Calculated properties

HSE06 run on monoclinic HfMoO6Sr2 (P2_1/c) finished: highest Mo on-site moment magnitude within atom-centered spheres = 1.07 μ_B
r²SCAN run on InSnF4 (P-1) finished: Sn 5p PDOS per atom integrated over occupied states = 0.7, barycentre of the filled part of the Sn 5p band referenced to the valence band edge Ev = -6.22 eV, F 2p PDOS per atom integrated over occupied states = 5.6, barycentre of the filled part of the F 2p band referenced to the valence band edge Ev = -5.18 eV
r2SCAN+rVV10 shifted to the HSE06 gap run on orthorhombic Cl3OP (Pnma) finished: refractive index n (λ → ∞) = 1.69, ε_inf = 2.87, optical constant n at 589 nm = 1.71, long-wavelength birefringence = 0.051, Δn(589 nm) = 0.056, Abbe number = 48
r²SCAN run on tetragonal Au4Pd4Pt (I4/mmm) finished: CIELAB lightness = 83, CIE a* = 1, b* value = 6, colour coordinate C* (CIELAB) = 6
r2SCAN+SOC run on orthorhombic BaCuLaS2Te (Cmcm) finished: SOC-induced valence-band spin splitting = 0.00 meV, valence-band linear Rashba/Dresselhaus spin-splitting coefficient = 0.00 eV Å, spin-splitting energy ΔE (CB) = 0.00 meV, spin-splitting coefficient αCB = 0.00 eV Å
r2SCAN+rVV10 run on orthorhombic CoSe3TlU (Cmcm) finished: average volume per atom = 25.8 Å^3/atom
r²SCAN run on MnPd12Sb3 (P4/mmm) finished: DOS at EF = 0.28 per eV per atom
r²SCAN run on rhombohedral Pt9Sr2Y (R-3m) finished: unscreened free-electron (Drude) plasma energy = 3.51 eV, smallest principal Drude plasma energy ħω_p = 2.74 eV, localised surface plasmon Q factor (−ε1/ε2) for 633 nm light = 0.41, fraction of incident sunlight absorbed by an opaque specimen = 37 %, VLT (10 nm film) = 24 %, hyperbolic bandwidth = 0.00 eV
r2SCAN+rVV10 run on monoclinic Al2LaSb4Sr2 (C2/m) finished: average volume per atom = 31.0 Å^3/atom
r2SCAN+rVV10 run on monoclinic GeORb2SSe (C2/m) finished: effective mass of electrons at an angle of 11° to the crystallographic a axis = 0.32 m0, effective mass of electrons at an angle of 11° to the normal of the ab plane = 0.40 m0, electron effective mass along [010] = 0.62 m0
r²SCAN run on Ni3GaGe3 (R-3) finished: real part of the dielectric constant at a wavelength of 633 nm = 1.3, imaginary part of the dielectric constant at a wavelength of 633 nm = 22
r²SCAN run on orthorhombic B3Ba5FO9 (Pnma) finished: m*_DOS (electrons) = 0.60 m0, effective density of states for electrons at T = 300 K = 1.2e+19 cm^-3, gap to the next-higher conduction band = 0.29 eV, effective mass of holes = 6.5 m0, valence-band density-of-states effective mass = 6.2 m0, effective density of states in the valence band at 300 K = 3.9e+20 cm^-3
r²SCAN run on trigonal Fe8Mo3Nb (P3m1) finished: nearest-neighbour Fe–Fe distance = 2.37 Å, minimum molybdenum–iron bond distance d_min = 2.75 Å, minimum niobium–iron bond distance d_min = 2.82 Å
r²SCAN run on Co2Ni (I41/amd) finished: DOS at EF = 0.74 per eV per atom
r²SCAN run on AgCu3O2 (R-3m) finished: C11 = 103 GPa, C12 = 69.4 GPa, C13 = 79.3 GPa, C33 = 98.8 GPa, C44 = 5.5 GPa, C14 = -2.1 GPa
r²SCAN run on hexagonal CScTeY (P-6m2) finished: average volume per atom = 20.4 Å^3/atom
r²SCAN run on tetragonal AlGe3La2Pt4 (P-4m2) finished: interband ε2 at 0.5 eV = 69, interband ε2 at 0.75 eV = 50, interband ε2 at 1 eV = 28, interband ε2 at 1.25 eV = 19, interband ε2 at 1.5 eV = 15, interband ε2 at 2 eV = 11
r²SCAN run on orthorhombic Ag2SrZn10 (Fmmm) finished: unscreened free-electron (Drude) plasma energy = 6.06 eV, smallest principal Drude plasma energy ħω_p = 5.23 eV, position of the lowest plasmon resonance = 10.46 eV, localised surface plasmon Q factor (−ε1/ε2) for 633 nm light = 1.0, fraction of incident sunlight absorbed by an opaque specimen = 22 %, VLT (10 nm film) = 21 %
r2SCAN+rVV10 run on trigonal Br6GaTlZr (P-31c) finished: heat of formation = -1.20 eV per atom
r2SCAN+rVV10 run on trigonal Cl6InSnTb (P312) finished: conduction-band effective mass parallel to the ab plane = 2.0 m0, electron m* (∥ c) = 1.4 m0
r²SCAN run on WNi3Pd2 (Cmmm) finished: interband ε2 at 0.5 eV = 69, interband ε2 at 0.75 eV = 61, interband ε2 at 1 eV = 59, interband ε2 at 1.25 eV = 63, interband ε2 at 1.5 eV = 48, interband ε2 at 2 eV = 42
r²SCAN run on tetragonal Au5CuZn4 (P4/mmm) finished: DOS at the Fermi level (SOC included) = 0.25 per eV per atom
r2SCAN shifted to the HSE06 gap run on half-Heusler PdSnZr finished: refractive index n (λ → ∞) = 4.20, ε_inf = 17.7, optical constant n at 589 nm = 4.93, threshold energy for direct absorption of 1 per micrometer = 1.45 eV, theoretical excess of the optical onset over the energy gap = 0.79 eV, threshold energy for direct absorption of 10 per micrometer = 1.68 eV
r2SCAN+rVV10 run on Rb4La3AcTe8 (R-3m) finished: heat of formation = -1.75 eV per atom